Calculated properties

tetragonal P42/nmc Hf₀.₅Zr₀.₅O₂ with Ti substituting 6.25% of the cations, clamped to the polar phase's (001) plane at -3% biaxial strain, in its own lowest orientation, one quasi-random Hf15Zr15Ti2O64 cell
functional: r2SCAN+rVV10
remark: the tetragonal cell is distorted, and is tetragonal only on average
effective coordination number of Ti: 4.4
mean bond length of Ti: 1.878 Å
effective coordination number of Hf: 6.3
mean bond length of Hf: 2.103 Å
effective coordination number of Zr: 6.5
mean bond length of Zr: 2.129 Å